Simulation summary

Crystal  Space group  System  Functional  Remark  Result
MgRuCoSi  F-43m  (110) surface, 12.3 Å film  HSE06  doubtful: it includes the strain energy of another functional's geometry  surface energy 2.03 J m⁻²
InCrS₃  Cmc2₁  -  r2SCAN+rVV10  -  hole eff. mass (directional harmonic avg.) 0.657 m₀; maximum local spin moment 2.929 Bohr magnetons
CaLa2Zn  P4mm  -  HSE06  doubtful: it includes the strain energy of another functional's geometry  formation energy per atom -0.10 eV/atom
MnCo₂Se₆  C2/m  nanosheet, 1 layer  HISS  -  work function 6.36 eV
Mg₃PtAu₂  P4/mmm  -  r2SCAN  -  lattice parameter a 3.188 Å; cell length c 9.915 Å; crystallographic density Dx 10.90 g/cc; average nearest-neighbor distance ⟨dNN⟩ 2.779 Å; shortest interatomic distance d_min 2.729 Å
Mo₃RuCo₂Si₃  P3m1  -  HSEsol  -  average DOS within approximately ±0.2 eV of the Fermi level 0.413 states/eV per atom
Y₂Ag₂Sn(100) surface  P4/mbm  7.6 Å film  PBEsol  doubtful  average DOS within approximately ±0.2 eV of the Fermi level 0.825 states/eV per atom
LaCu₂P₂(101̄1) surface  P3̄m1  12.1 Å film  PBEsol  -  work function 4.06 eV
YAg₆Al₄  P6̄m2  Hᵢ⁰, 33-atom cell  MS0  -  average DOS within approximately ±0.4 eV of the Fermi level 0.289 states/eV per atom
epsilon-indium sulphide(101̄0) surface  -  3.8 Å film  r2SCAN  -  conduction band minimum below the vacuum level 4.34 eV
Ba₂InPbP  P2₁/m  -  PBEsol  -  mean atomic volume 35.8 Å^3/atom
Cu₃SbS₄  Pmn2₁  Zn_Cu (site 1 of 2), 1 in 12  PBEsol  -  average DOS within approximately ±0.4 eV of the Fermi level 0.380 states/eV per atom
Ba₂PI(112̄0) surface  R3̄m  11.7 Å film  PBEsol  -  VBM depth below vacuum 3.09 eV
Ti₄Ag₃Au₅  Imm2  -  r2SCAN  -  formation energy per atom -0.23 eV/atom
Ru₃B  Cmcm  -  r2SCAN  -  mean atomic volume 11.6 Å^3/atom
Y₂ScGe₂(100) surface  P4/mbm  3.6 Å film  r2SCAN  -  surface energy 1.61 J m⁻²
VMoC(112̄0) surface  P3m1  5.9 Å film  HSE06  doubtful: it includes the strain energy of another functional's geometry  surface energy 3.63 J m⁻²
Mg₂Sc₆O(111) surface  Fm3̄m  5.2 Å film  MACE-MPA-0 (machine-learned potential)  -  surface energy 1.17 J m⁻²
Mg2La2BiSbO  Cmcm  -  HSE06  -  formation energy per atom -1.41 eV/atom
Au₃Cu₂Zn₃(101̄0) surface  P6̄2m  18.1 Å film  r2SCAN  -  surface energy 1.10 J m⁻²
YO2  C2/m  (010) surface, 9.3 Å film  HSE06  -  VBM depth below vacuum 4.84 eV
Ra₂TlTaO₆  Fm3̄m  -  PBEsol  -  Hill shear modulus 63.79 GPa; VRH Young's modulus 165.9 GPa; stiffness matrix element C11 217.2 GPa; stiffness matrix element C12 99.08 GPa; stiffness matrix element C44 67.15 GPa
La₄ZnAl₂(101̄1) surface  R3̄m  13.4 Å film  PBEsol  -  average DOS within approximately ±0.2 eV of the Fermi level 1.064 states/eV per atom
ScCr₂Ga₄(101) surface  I4/mmm  7.8 Å film  PBEsol+DMFT  doubtful: the result may owe much to the strain of another method's geometry  maximum long-time d-shell magnetic moment in the paramagnetic phase 3.574 Bohr magnetons; largest equal-time local magnetic moment of any d shell 3.823 Bohr magnetons